{"compound": "Ba3Br5SbSr", "space_group": "Imm2, no. 44", "method": "HSE06", "remark": "doubtful: it includes the strain energy of another functional's geometry", "mixing energy relative to Sr4SbBr5 and Ba4SbBr5 in the C2/m structure [meV per atom]": -8.220}